F_O in a-InGaZnO4 (cooling rate 270 K/ps), O site coordinated by one Ga (1.90 Å), two Zn (1.98, 2.05 Å) and one In (2.19 Å) in the pristine host by DD-PBE0 (remark: a learned potential made the glass; not checked against measurements; one site in one model) -> Fermi level, counted upwards from the conduction band minimum, at which the ion takes two electrons and parts into a neutral O vacancy and a distant ion (charge +1) 0.26 eV